DFT results

r2SCAN meta-GGA gives half-Heusler NiSbTm (remark: 4f moments left out) a magnetization M of 0.00 μB per atom. r2SCAN meta-GGA gives Cl6ErSm [P-3, no. 147] (remark: 4f moments left out) a magnetization M of 0.00 μB per atom. DFT (PBE) gives Ag2PdTaSe4 [I-42m] a magnetization M of 0.00 μB per atom. DFT (PBEsol) predicts that cubic BaO3Zr has a magnetization M of 0.00 μB per atom. r2SCAN+rVV10 predicts that Bi2SeTe5Y2 [R-3m, no. 166] has a magnetization M of 0.00 μB per atom. DFT (PBE) gives CrGaSe3 [Pnma, no. 62] a magnetization M of 0.00 μB per atom. r2SCANh gives BeGe2N4Zn [P-42m, no. 111] a magnetization M of 0.00 μB per atom. r2SCAN meta-GGA gives Cs2PtAu2(CN)6 [C2/m] a magnetization M of 0.00 μB per atom. r2SCAN meta-GGA predicts that CaMnO3 [Pnma] has a magnetization M of 0.00 μB per atom. HSE06 hybrid DFT gives orthorhombic MnNaO2 a magnetization M of 0.00 μB per atom. r2SCAN meta-GGA predicts that La2Os2Zn [Immm, no. 71] has a magnetization M of 0.00 μB per atom. r2SCAN meta-GGA gives OTi2 [I41/amd, no. 141] a magnetization M of 0.00 μB per atom.